DFT results

* Si(111) surface with each outermost Si atom capped by one H atom, surface Si atom (bonded to 3 Si, and to C of the adsorbate; 0.1 Å above the adsorbate-free surface's top heavy atom) beside reacted C2H4 (turned into C2H5 (with H from the slab, on Si)), areal coverage of 0.87 per square nanometer: r²SCAN+rVV10 (remark: other products may be lower) minimum Si–Si bond length 2.35 Å, upper end of the Si–Si bond-length range 2.36 Å, surface–adsorbate Si–C bond length 1.90 Å